formula  symmetry  system  functional  remark  result  lab value
gas-phase dissociative ionization e⁻ + HNEtMe → CH2NHMe⁺ + CH3 + 2 e⁻  -  parent molecule: ethylmethylamine  r²SCAN-D4//ωB97X-D3(BJ)  -  E$_{th}$ (thermochemical, 0 K) 9.09 eV  -
a free-standing (100) film of 5 cation layers cut from non-polar orthorhombic (Pbcn) Hf0.5Zr0.5O2  -  indexed on a 4.9 × 5.7 × 5.2 Å cell, Hf and Zr in alternate planes, bare  HSE06 on r²SCAN+rVV10 geometries  not checked against measurements; the k-mesh can miss a band edge  mean ionization potential (IP) of the top and bottom surfaces 8.32 eV; depth of the conduction band minimum below the vacuum level, averaged over both faces 2.77 eV; calculated energy band gap (counting any surface states) 5.55 eV  -
junction of 2 hcp Ti(0001) monolayers sandwiched between bcc W(110) electrodes  -  stack given from the bottom up, 15/14/15 in-plane cell matching, maximum strain 1.3%, parallel close-packed rows  r²SCAN  an idealized interface; a layer is distorted or partly rebuilt  interplanar spacing across the interface between Ti and the upper W 2.26 angstrom; shortest interatomic distance between the Ti layer and the W above it 2.66 angstrom  -
Si–Si bond cleavage in the SiGe cluster model Si(GeH$_3$)$_2$(OH)-SiH$_3$ by F⁻ in aqueous solution  -  microsolvated by 3 extra waters, 1 mol/L etchant, associative route  PBE0-D3(BJ)/SMD//B3LYP-D4  this method missed its lab check  relative Gibbs energy of the pre-reactive complex (25 °C, separated reactants as zero) 15.3 kJ/mol; G$_{rel}$ of the 1st TS (forming Si–F bond, 25 °C, zero at separated reactants) 47.3 kJ/mol; ΔG(INT1, adduct) at 25 °C relative to separated reactants 34.9 kJ/mol; ΔG‡ of TS2 (Si–Si scission, 25 °C) measured from the separated reactants 76.7 kJ/mol; second-intermediate free energy referenced to the free reactants (bond broken, entering group bonded to the centre, 25 °C) 60.7 kJ/mol; relative Gibbs energy of the post-reaction complex (25 °C, separated reactants as zero) -35.6 kJ/mol  -
Σ = 5 (210) symmetric tilt boundary about [001] in fcc aluminum decorated with substitutional gallium  -  Ga boundary coverage Γ = 1/(0.18 nm²), extension normal to the boundary at 0 K with the in-plane lattice clamped, bicrystal with 32 sites, least width 4.0 Å and 15 Å between adjacent boundaries, its length with clean boundaries defining zero strain  r²SCAN  not fully relaxed  maximum void radius under 15% tensile strain, atomic radii not subtracted 3.2 angstrom; largest lateral slip between neighbouring atoms (at 15% strain) 2.8 Å  -
addition channel of the gas-phase VOCl$_3$ + SiH$_4$ reaction leading to VH(SiH$_3$O)Cl$_3$  -  -  ωB97X-D3(BJ)  -  molar activation entropy from infinitely separated reactants along the singlet reaction path at 1 bar and 298 K -138.7 J/(mol K); zero-point vibrational energy contribution to the enthalpy of activation from separated reactants along the singlet path 6.2 kJ/mol  -
gas-phase reaction SiBr4 + H2S → SiBr3(SH) + HBr  -  -  r²SCAN-D4//PBE0-D3(BJ)  not checked against measurements; the barrier from the reactants' complex may be much higher  ΔH‡ (298 K), one step, relative to separated reactants 126.8 kJ/mol  -
gas-phase reaction SnCl4(NH3) → SnCl4 + NH3  -  -  PBE0-D3(BJ)  -  d(Sn-N) to the leaving ligand in the reactant 2.340 angstrom; overall Wiberg-Mayer bond order between the leaving ligand and the rest of the complex 0.34; relaxed force constant (1/compliance constant) of the scissile bond 70 N/m; net Bader charge on the leaving group in the reactant 0.14 e; D$_e$ to unrelaxed fragments 112 kJ/mol  -
gaseous Ru(CO)2(NH3)⁺  -  doublet, cation of: amminedicarbonylruthenium  ωB97X-D3(BJ)  -  highest Hirshfeld spin population among the CO ligands 0.01; NH3 Hirshfeld spin population 0.01  -
hexagonal CdS (cadmium sulfide)  P6$_3$mc  slip by 1/3[$\bar{1}$2$\bar{1}$0] on the (10$\bar{1}$0) plane, interplanar spacing at the slip plane 2.32 Å, 3% compressive strain normal to the slip plane, work against the constant normal stress included  r²SCAN  not checked against measurements  γ$_{us}$ (normal relaxation only) 578 mJ/m²; fractional slip displacement at the energy maximum, relaxed only along the plane normal 0.5; τ$_{max}$ (relaxed only along the normal) 4.77 GPa  -
polar o-phase (Pca21) HfO$_2$ (011) film with 16 layers of metal ions and vacuum on both sides  -  polar axis along c, clean surfaces, labeled by the as-cut polarization  r²SCAN+rVV10  not checked against measurements; the film left that phase as it relaxed, and what it became depends on the search; the phase may yet survive in DFT; a lower form may have been missed  avg. bond length (cation layer no. 13 from the +P surface) 2.118 angstrom; avg. bond length (cation layer no. 14 from the +P surface) 2.109 angstrom; avg. bond length (cation layer no. 15 from the +P surface) 2.128 angstrom; avg. bond length (cation layer no. 16 from the +P surface) 2.104 angstrom  -
[CeCl2(H2O)6]²⁺ in aqueous solution  -  square antiprismatic, singlet  B3LYP-D4/C-PCM with no outer waters  -  O–H distance for the bond involving the most positive hydrogen atom 0.971 angstrom; zero-point energy 386.1 kJ/mol; Ce coordination number 8  -
aqueous cleavage of the B-O bond of [B(OH)F2-OSiH3]⁻ (a cluster model of borosilicate glass) by H3PO4  -  reactants plus 3 explicit H2O, etchant conc. 1 M, dissociative mechanism  r²SCAN-D4/SMD//B3LYP-D4  this method missed its lab check; the change with temperature is unreliable; rough, as its top isn't a saddle  log10 of the reaction rate per bond in 1/s from the Eyring equation at 80 °C with 1 M etchant 4.2; log10 of the reaction rate per bond in 1/s from the Eyring equation at 160 °C with 1 M etchant 4.1  -
gaseous Ta(SH)  -  name: (sulfanyl)tantalum  PBE0-D3(BJ)//ωB97X-D3(BJ)  not checked against measurements; a ground state's spin is unsure  first vertical ionization energy 7.05 eV; first adiabatic ionization energy 7.02 eV; vertical electron affinity 0.95 eV; adiabatic electron affinity E$_{ea}$ 1.02 eV  -
the gas-phase reaction Cu(P(CH3)3)(acac) → Cu(P(CH3)3) + acac  -  acac: acetylacetonate  optB88-vdW//PBE0-D3(BJ)  not checked against measurements  reaction enthalpy at 298 K 406.1 kJ/mol  -
OH-terminated amorphous SiO$_2$ (4.1 OH nm⁻²)  -  reaction O-H* + CoCp2 → O-Co(C5H5)* + CpH (CoCp2 = bis(cyclopentadienyl)cobalt) at a full inhibitor layer of (dimethylamino)trimethylsilane (bound by SiMe3(NMe2) + H* → SiC3H9* + C2H7N; 2.8 per nm²), 1.45 nm² supercell, gas pressure 10 Pa  transition-state theory on HSE06-D3(BJ)//r²SCAN+rVV10  not checked against measurements; a higher saddle may lie on the way; from a constrained structure, not a true saddle; one patch of a glass that a learned potential made; the slab has a lower form; with estimated vibrations  Arrhenius activation energy for reaction from the adsorbed state (250 °C) 3.27 eV; log10(k/s⁻¹) from the adsorbed state at 250 °C -20.3; log10 of the fraction of impinging molecules that react at 250 °C -32.4  -
otherwise H-terminated Si(001)-2×1  -  band of the rock of SiH3 bonded to Si (2 modes per cell) at the reacting site after the step Si2H6(g) → SiH3* + SiH3* (at neighbouring atoms of two dimers in one row (bare Si and bare Ge)), A$_{cell}$ = 2.4 nm²  GGA-PBEsol  not checked against measurements; the product may have lower forms  I$_{IR}$ per cell (E ⊥ surface) 1.3 km/mol  -
amorphous In-Zn oxide (In:Zn = 1:3)  -  Zn atom (bonded to 5 O; 2.34 Å from the defect) at interstitial H (charge +1; as a hydroxyl; nearest metals Zn at 2.3 Å, Zn at 2.3 Å, Zn at 2.5 Å, Zn at 2.5 Å and In at 2.6 Å)  r²SCAN  not checked against measurements; a learned potential made the glass; without the cell's charged background, about 0.2 eV higher per unit of positive charge; with the core hole its sign may differ  initial-state chemical shift of the Zn 1s binding energy from its mean in the defect-free film 0.06 eV; change in the atom's initial-state Zn 1s binding energy on introducing the defect 0.20 eV  -
initially bare wurtzite ZnO(10$\bar{1}$0) after substitution of 8.9 O/nm² by S  -  reaction O(surface) + H2S(g) → S(surface) + H2O(g), A = 1.34 nm² per surface cell  r²SCAN+rVV10  not checked against measurements; a rebuilt layer, which a real surface needn't reach  mean ΔE$_{rxn}$ from zero up to this coverage -0.86 eV; mean energy of reaction for raising the coverage from 6.0 per nm² to this value -0.66 eV  -
In-Ga-Zn oxide (amorphous, 2:2:1 metal atomic ratio)  -  mean spectrum of 8 random O atoms, defect-free, melt-quenched sample 1, broadened by 1 eV, energy scale aligned to the experimental peak of ZnO  LAK with a full core hole on r²SCAN geometries  not checked against measurements; a learned potential made the glass  O K-edge absorption intensity at the top of peak 1 of 2 (as a cross section) 0.96 Mb; O K-edge XAS peak cross-section (peak 2 of 2) 0.86 Mb  -
amorphous Si$_3$N$_4$, surface groups: 4.3 NH$_2$/nm² + 4.3 NH/nm²  -  reaction N-H* + Hf(OtBu)4 → N-Hf(OtBu)3* + tBuOH (Hf(OtBu)4 = tetrakis(tert-butoxo)hafnium) at a full inhibitor layer of acetylacetone (enol) (bound by Hacac + NH2* → C5H7O2* + NH3; 3.4 per nm²), 1.16 nm² supercell, gas pressure 10 Pa  transition-state theory on HSE06-D3(BJ)//r²SCAN+rVV10  not checked against measurements; crowded by its periodic images; from a constrained structure, not a true saddle; its edge-sharing tetrahedra may be unusually reactive; one patch of a glass that a learned potential made; other bonds change too; the slab has a lower form; with estimated vibrations  log10(k/s⁻¹) from the adsorbed state at 250 °C -71.3  -
orthorhombic PtSi (platinum silicide)  Pnma  (201) surface, outer planes as cut: Si/Si/Pt/PtSi at depths of 0.0/0.3/0.6/0.9 Å, axes: 5.7 × 3.6 × 6.0 Å  rev-vdW-DF2  not checked against measurements  work function φ 4.99 eV  PtSi (Pnma): work function 5.4 eV (300 K)
AlN (aluminum nitride)  -  cerium substituting for aluminum  r²SCAN  the spin is unsure  no. of unpaired e⁻ (charge +1) 0.0; no. of unpaired e⁻ (charge 0) 1; no. of unpaired e⁻ (charge -1) 2; on-site magnetic moment of Ce in the 0 charge state, integrated over the PAW sphere 0.85 μ_B; on-site magnetic moment of Ce in the -1 charge state, integrated over the PAW sphere 1.23 μ_B  -
gas-phase reaction MoO2(acac)2 → MoO2(acac) + acac  -  acac: acetylacetonate  a collision-limit estimate on ωB97M-V//PBE0-D3(BJ) with Lindemann falloff  not checked against measurements  common logarithm of an upper bound to k in s⁻¹ at 300 °C, N$_2$ bath gas at 100 Pa -5.7  -